Simulation summary

YTi6Sn4 (space group R-3m); PBEsol; E_form -0.5 eV/atom
Mg3Zn3S5Se (space group Cm); r2SCAN; E_form -1.3 eV/atom
LaY3Cu4S4Te4 (space group P1); r2SCAN; E_form -1.4 eV/atom
PtSbAs (space group P213); TPSS (remark: doubtful: it includes the strain energy of another functional's geometry); E_form -0.4 eV/atom
VCo4Al5 (space group P4/mmm); r²SCAN+rVV10; E_form -0.5 eV/atom
SrSiV2O8 (space group P-3); r2SCAN; E_form -2.8 eV/atom
BeCd4Te5 (space group Imm2); mBEEF (remark: doubtful: it includes the strain energy of another functional's geometry); E_form -0.5 eV/atom
HfZr3Co4Zn4 (space group Cm); PBEsol; E_form -0.4 eV/atom